r2SCAN predicts that the (11-20) surface of LaHfSbO6 (P312) (5.4 Å film) has a surface energy σ of 1.3 J/m^2.

PET-OMat-S (machine-learned potential) predicts that the (100) surface of YCo2Ge2 (I4/mmm) (5.8 Å film) has a surface energy σ of 1.7 J/m^2.

r2SCAN gives the (110) surface of Nb3V (Fm-3m) (9.1 Å film) a surface energy σ of 2.2 J/m^2.

SevenNet-0 (machine-learned potential) predicts that the Ca4In2O(110) surface (I41/amd, #141) (8.6 Å film) has a surface energy σ of 0.6 J/m^2.